ZnTe(110)/SiC(110) [F-43m] interface by r²SCAN+rVV10 → work of separation 1.29 J/m², shortest distance across 2.04 Å, interface dipole -0.37 eV
Te(10-10)/triclinic HfZrO4(110) [baddeleyite (110)] heterointerface by r²SCAN+rVV10 with HSE06 band edges → valence offset (film less substrate) 2.46 eV, conduction offset (film less substrate) -2.50 eV